| Compound | System | Method | Remark | Arrhenius activation energy of molecular desorption at 250 °C [eV] | Decadic logarithm of the molecular desorption rate constant in s⁻¹ at 150 °C | Decadic logarithm of the molecular desorption rate constant in s⁻¹ at 250 °C | Decadic logarithm of the molecular desorption rate constant in s⁻¹ at 350 °C |
|---|---|---|---|---|---|---|---|
| amorphous HfO2 with 6.7 OH per nm² | tetrakis(dimethylamido)hafnium adsorbed on a full inhibitor layer of pinacolborane (bound by HBpin + H* → BC6H12O2* + H2; 3.3 per nm²), less one molecule per cell,, 1.19 nm² cell | transition-state theory on HSE06-D3(BJ)//r2SCAN+rVV10 | not checked against measurements; one patch of a glass that a learned potential made; with estimated vibrations | 0.87 | 8.7 | 10.7 | 12.0 |